r²SCAN predicts that an O atom (bonded to 1 In, 1 Ga and 1 Zn; 2.91 Å from the defect) at an O vacancy holding one H (charge -1; as H on metal; the missing O was bonded to 2 In and 1 Ga; nearest metals Ga at 1.6 Å, In at 2.1 Å, In at 2.7 Å, Ga at 3.5 Å and Ga at 3.6 Å) in non-crystalline InGaZnO4 formed by cooling at 270 kelvin per picosecond (remark: not checked against measurements; a learned potential made the glass; it may ionize in a larger cell; metals trap two of the electrons, and in HSE06 such forms are almost never as stable as charge +1; without the cell's charged background, about 0.2 eV higher per unit of positive charge; with the core hole its sign may differ) has an initial-state O 1s binding-energy shift (relative to its element's mean in the defect-free film) of 0.04 eV and an initial-state O 1s binding-energy shift (relative to the same atom without the defect) of -0.15 eV.